Relaxed structures from a DFT study of anatase TiO2 with 3 B for Ti and 1 interstitial B in 12 formula units; lowest arrangement found, stress-free

They can include metastable forms, forms that only their symmetry keeps from distorting, and reference structures, such as a clean host or a free molecule. Many lattices were held, and may come from another functional. Learned potentials proposed many of the starting structures, and made any amorphous part.

A crystal, started in the anatase structure (4 B, 24 O and 9 Ti atoms), loosely relaxed in PBEsol with the lattice free:
37
Lattice="7.7481 -0.0228 0.0419 1.9464 5.821 4.3217 1.9808 -5.7965 4.2783" pbc="T T T"
O 4.018 0.214 1.616
O 7.744 0.122 1.818
Ti 7.562 -1.742 2.315
Ti 3.983 -1.571 2.29
Ti 3.802 1.939 2.268
Ti 7.768 1.964 2.261
O 5.788 -1.66 2.384
O 1.978 1.914 2.539
O 1.985 -1.579 2.57
O 5.833 2.029 2.626
B 4.426 -4.319 3.272
O 5.67 -4.118 3.793
O 3.889 1.854 4.139
O 3.882 -1.495 4.262
O 7.733 -1.531 4.313
O 7.757 1.828 4.263
Ti 9.632 -1.864 4.387
Ti 5.868 1.949 4.512
O 9.621 -3.73 4.601
O 9.739 3.985 4.635
Ti 9.708 1.863 4.706
O 5.792 3.866 4.696
O 5.82 -0.055 4.881
O 9.749 0.036 5.217
B 4.745 -1.01 5.325
B 6.852 -1.053 5.367
O 5.771 -2.05 5.769
O 9.872 -1.971 6.376
O 3.98 -0.45 6.431
O 9.819 2.282 6.418
O 7.552 -0.609 6.523
B 10.276 -0.569 6.452
O 5.825 2.211 6.551
O 9.878 -0.024 7.768
Ti 8.017 -0.172 8.168
O 5.773 0.384 8.17
Ti 3.997 -0.006 8.474

A crystal, started in the anatase structure (4 B, 24 O and 9 Ti atoms), relaxed in PBEsol with the lattice free:
37
Lattice="7.5763 0.0978 -0.0273 1.9504 5.6286 4.8825 1.8038 -5.6214 4.9334" pbc="T T T"
Ti 0.286 -0.076 0.251
O 7.718 0.011 2.165
O 3.906 -0.358 2.437
Ti 7.766 1.923 2.495
Ti 7.512 -1.895 2.602
Ti 3.897 1.391 2.557
O 2.029 1.732 2.949
O 5.81 1.83 2.88
B 4.291 -1.642 2.966
O 1.766 -2.482 3.106
O 5.737 -1.726 3.131
O 3.848 -1.83 4.385
O 3.895 1.916 4.482
O 7.736 2.125 4.464
O 7.647 -1.733 4.642
O 5.691 4.013 4.628
Ti 5.853 2.221 4.7
Ti 2.042 1.86 4.954
Ti 1.96 -1.889 5.068
Ti 5.75 -1.867 5.151
O 9.602 0.084 5.383
O 5.84 0.373 5.418
O 9.623 -3.698 5.502
O 9.715 3.775 5.521
O 5.79 -3.535 5.771
B 5.117 0.056 6.53
O 5.083 -1.27 6.836
O 9.248 1.936 6.929
O 9.479 -1.796 6.961
O 5.818 2.819 6.996
O 4.317 0.982 7.198
Ti 9.257 0.097 7.421
B 4.62 2.303 7.392
O 7.521 0.077 7.911
B 6.908 -0.532 8.982
O 10.148 0.015 8.965
O 5.71 -0.059 9.428

A crystal, started in the anatase structure (4 B, 24 O and 9 Ti atoms), relaxed in r2SCAN+rVV10 with the lattice free:
37
Lattice="7.5786 0.0974 -0.035 1.9457 5.6196 4.833 1.7994 -5.6208 4.893" pbc="T T T"
Ti 0.292 -0.072 0.234
O 7.734 0.013 2.134
O 3.875 -0.368 2.387
Ti 3.898 1.386 2.509
Ti 7.755 1.926 2.464
Ti 7.508 -1.889 2.568
O 5.804 1.815 2.841
B 4.287 -1.635 2.914
O 2.03 1.748 2.91
O 1.774 -2.477 3.055
O 5.728 -1.708 3.069
O 3.852 -1.834 4.335
O 7.728 2.093 4.428
O 3.901 1.916 4.451
O 7.643 -1.731 4.59
O 5.73 4.014 4.552
Ti 5.849 2.22 4.679
Ti 2.043 1.855 4.901
Ti 1.961 -1.889 5.015
Ti 5.741 -1.869 5.097
O 9.613 0.077 5.321
O 5.815 0.348 5.379
O 9.698 3.769 5.437
O 2.048 -3.79 5.465
O 5.785 -3.551 5.68
B 5.119 0.031 6.503
O 5.088 -1.292 6.804
O 9.461 -1.797 6.903
O 9.247 1.93 6.868
O 5.808 2.797 6.902
O 4.337 0.955 7.187
B 4.62 2.284 7.328
Ti 9.225 0.094 7.359
O 7.477 0.096 7.823
B 6.913 -0.531 8.907
O 10.101 0.02 8.906
O 5.736 -0.074 9.4

A crystal, started in the anatase structure (4 B, 24 O and 9 Ti atoms), relaxed in LDA with the lattice free:
37
Lattice="7.5059 0.0813 -0.0533 1.9037 5.5676 4.8025 1.7815 -5.5762 4.8624" pbc="T T T"
Ti 0.293 -0.067 0.247
O 7.639 0.001 2.113
O 3.836 -0.365 2.366
Ti 7.662 1.903 2.445
Ti 7.436 -1.88 2.538
Ti 3.85 1.38 2.49
O 5.739 1.792 2.82
B 4.233 -1.633 2.883
O 1.998 1.723 2.9
O 5.666 -1.717 3.039
O 1.742 -2.476 3.058
O 3.802 -1.827 4.295
O 3.858 1.895 4.422
O 7.646 2.071 4.394
O 7.565 -1.719 4.546
O 5.649 3.973 4.529
Ti 5.78 2.192 4.652
Ti 2.017 1.837 4.873
Ti 1.943 -1.88 4.987
Ti 5.688 -1.855 5.046
O 9.527 0.059 5.276
O 5.746 0.324 5.336
O 2.028 -3.758 5.441
O 9.62 3.721 5.397
O 5.729 -3.526 5.642
B 5.039 0.002 6.45
O 5.017 -1.316 6.749
O 9.36 -1.8 6.847
O 9.128 1.901 6.797
O 5.712 2.759 6.841
O 4.238 0.921 7.114
Ti 9.141 0.081 7.282
B 4.531 2.241 7.272
O 7.404 0.064 7.742
B 6.828 -0.533 8.83
O 9.995 -0.008 8.833
O 5.649 -0.066 9.299
